DFT results

[derived from AMSET without the carriers' screening of phonons (r²SCAN's bands fitted to HSE06's, with spin-orbit coupling), and from the phonons' Boltzmann equation (r²SCAN)] MgBeGe₂As₄ in I4̄, #82: maximum p-type thermoelectric figure of merit at 900 K (κL scaled from 300 K) = 0.487